Computed values

Within SevenNet-l3i5 (machine-learned potential), a La dopant on a Sr site in Sr2Pt3NiAl4 (#21) (1-in-6 replacement) is found to have an energy of substitution of -0.70 eV. Within rev-vdW-DF2, AlSiSe (#12) is found to have a mean atomic volume of 23.6 A^3/atom. Within hybrid DFT (HSE06), the (010) facet of InAl2P2Sb (#44) (thickness t = 12.4 Å) is found to have a calculated E_g^dir of 1.074 eV. Within WC, LTO lanthanum copper oxide (remark: doubtful: it includes the strain energy of another functional's geometry) is found to have a ΔE_f of -2.73 eV/atom. Within DFT (LDA), a neutral Al monovacancy (next to 4 Sb) in ordered In0.25Al0.75P0.5Sb0.5 (#156) (32-atom supercell, referenced to the pure elements) (remark: doubtful: it includes the strain energy of another functional's geometry) is found to have a formation energy of 2.39 eV. Within r2SCAN+D4+SOC, the (010) facet of RbKS (#62) (thickness t = 9.9 Å) (remark: doubtful: it includes the strain energy of another functional's geometry) is found to have a surface energy σ of 0.35 J m-2. Within DFT-PBEsol, ScCoGe (#189) is found to have a ΔE_f of -0.74 eV/atom. Within hybrid DFT (HSE06), the (10-10) surface of CdCo2F6 (P-31m) (17.9 Å film) is found to have a mean NN distance of 2.034 Å, a separation of the film's two opposite outermost atomic planes of 17.09 Å and a minimum distance between any two atoms of 1.891 Å. Within hybrid DFT (HSE06), Fr2HgF2Cl2 (#139) is found to have a ΔE_f of -1.88 eV/atom. Within DFT (r2SCAN), the (100) facet of Pd6Au2Ag (#12) (thickness t = 8.4 Å) is found to have a surface energy σ of 1.66 J m-2. A neutral Rh-on-Ge antisite defect (site 3 of 3) in Sr2Rh3PdGe4 (#115) (30-atom supercell, referenced to the pure elements) was studied in hybrid DFT (HSE06) (remark: doubtful: it includes the strain energy of another functional's geometry), where its formation energy equals 1.80 eV. The (110) facet of TiWB2 (#38) (thickness t = 5.5 Å) was studied in hybrid DFT (HSE06), where its DOS near E_F (about ±0.2 eV) equals 0.325 states/eV per atom. Within hybrid DFT (HSE06), a neutral Sb monovacancy in Cs2TiSb2 (#72) (30-atom supercell, referenced to the pure elements) (remark: doubtful: it includes the strain energy of another functional's geometry) is found to have a formation energy of 2.28 eV. Within r2SCAN+SOC, a neutral Pt monovacancy (site 3 of 4) in Pt9Sn2Bi (#123) (24-atom supercell, referenced to the pure elements) (remark: doubtful: it includes the strain energy of another functional's geometry) is found to have a formation energy of 0.58 eV. LiFeHfTiO6 (#146) was studied in WC, where its maximum atom-resolved spin moment equals 3.913 μB. Within DFT (LDA), a neutral C vacancy in Y2CSe (P63/mmc) (32-atom cell, from the pure elements) (remark: doubtful: it includes the strain energy of another functional's geometry) is found to have a formation energy of 0.84 eV. ordered Cd0.8Zn0.2Te (#82) was studied in DFT (LDA), where its calculated E_g^dir equals 0.590 eV. As measured, Cd0.8Zn0.2Te (alloy, F-43m) has an optical gap of 1.57 eV (300 K, transmission cut-on energy, optical transmission). Within optPBE-vdW, ordered PtS0.6SeTe0.4 (#156) is found to have a ΔE_f of -0.35 eV/atom. Within hybrid DFT (HSE06), Sc8C3Se3O (#166) is found to have a DOS near E_F (about ±0.4 eV) of 0.290 states/eV per atom. YNiIn (#189) was studied in DFT (r2SCAN), where its calculated bandgap equals 0.00 eV. RuRh4Pt7 (P-3m1) was studied in DFT (r2SCAN), where its ΔE_f equals 0.01 eV/atom. Within DFT (r2SCAN), the (110) surface of V4Fe5Ga (P4/mmm) (8.0 Å film) (remark: doubtful) is found to have a surface energy σ of 2.07 J m-2. Within DFT-PBEsol, TiTa2NbC4 (#123) is found to have an elastic stiffness c44 of 184.6 GPa, an isotropic Poisson ratio (VRH) of 0.217, a polycrystalline longitudinal elastic wave velocity v_l of 7.618 km/s, a polycrystalline transverse sound velocity of 4.577 km/s and a θ_D from elastic constants of 683.4 K. A neutral Bi-on-Te antisite defect in La3Bi2Te (#71) (supercell of 30 atoms) was studied in DFT-PBEsol, where its DOS near E_F (about ±0.4 eV) equals 0.388 states/eV per atom.